Hf2Ti3CN4 [I4mm] by DFT-HSE06 -> density of states within about 0.4 eV of the Fermi energy 0.301 states/eV per atom
Y3Ni2AuIn3 [P31m], Sc substituting for Y, 1 in 9 by r2SCAN+SOC -> density of states within about 0.4 eV of the Fermi energy 0.590 states/eV per atom
Ca<sub>2</sub>CoNi<sub>3</sub>As<sub>4</sub> [C222], point defect Mn<sub>Ni</sub> (4-fold site), 1-in-9 replacement by DFT-r2SCAN -> density of states within about 0.4 eV of the Fermi energy 0.404 states/eV per atom, spin polarisation of the electronic states near the Fermi level -4.98 %, M<sub>tot</sub> per cell 9.559 μB, highest spin magnetic moment among all atomic sites 3.928 μB
Y<sub>2</sub>BiTe [R-3m], point defect Se<sub>Te</sub>, 1-in-7 replacement by r2SCAN+rVV10 -> density of states within about 0.4 eV of the Fermi energy 0.405 states/eV per atom
ordered W<sub>0.75</sub>Mo<sub>0.25</sub>Si<sub>2</sub> [P4/mmm] by DFT-PBEsol -> density of states within about 0.4 eV of the Fermi energy 0.130 states/eV per atom
CaPdCuZn [R3m] by DFT-HSE06 -> density of states within about 0.4 eV of the Fermi energy 0.341 states/eV per atom
Nb<sub>6</sub>PtAg [Pm-3], point defect Au<sub>Pt</sub>, 1-in-4 replacement by WC -> density of states within about 0.4 eV of the Fermi energy 1.096 states/eV per atom
Au<sub>4</sub>Ag<sub>4</sub>Sn [I4/mmm] by DFT (LDA) -> density of states within about 0.4 eV of the Fermi energy 0.288 states/eV per atom
manganese ditelluride [P-3m1], point defect Ga<sub>Mn</sub>, 1-in-9 replacement by MS-B86bl -> density of states within about 0.4 eV of the Fermi energy 0.434 states/eV per atom, spin polarisation of the electronic states near the Fermi level 42.52 %, M<sub>tot</sub> per cell 24.61 μB, highest spin magnetic moment among all atomic sites 3.520 μB
HfTi<sub>3</sub>C<sub>2</sub>As<sub>2</sub> [P3m1], point defect W<sub>Ti</sub> (site 1 of 3), 1-in-12 replacement by r2SCAN+SOC -> density of states within about 0.4 eV of the Fermi energy 0.480 states/eV per atom
CrMnO2F2 [Cmmm] by r2SCAN+rVV10 -> density of states within about 0.4 eV of the Fermi energy 0.116 states/eV per atom, spin polarisation of the electronic states near the Fermi level 100 %, highest spin magnetic moment among all atomic sites 3.481 μB
NiPd<sub>3</sub>Au<sub>3</sub>Al [C2/c] by DFT-PBEsol (remark: doubtful: the average over energy may be far from the value at the Fermi level itself, and can even change the other way) -> density of states within about 0.4 eV of the Fermi energy 0.538 states/eV per atom